Computed values

Task: estimate the r2SCAN+rVV10 result for the (211) surface plane of tetragonal (As<sub>2</sub>)(As<sub>4</sub>S<sub>4</sub>) in P-4m2, no. 115.
Answer: γ<sub>surf</sub> 0.09 J/m2

Task: estimate the r2SCAN+rVV10 result for the (010) surface of BaPt3Zn2 in Cmcm.
Answer: γ<sub>surf</sub> 1.17 J/m2

Q: What does r2SCAN give for tetragonal Li<sub>8</sub>Cr<sub>3</sub>Si<sub>6</sub>F<sub>6</sub>(001) surface in I4/mmm, no. 139?
A: The γ<sub>surf</sub> is 0.27 J/m2.

Q: What does r2SCAN+rVV10 give for the (01-12) surface of Ca2PtInGaAs3 in P3m1?
A: The γ<sub>surf</sub> is 0.95 J/m2.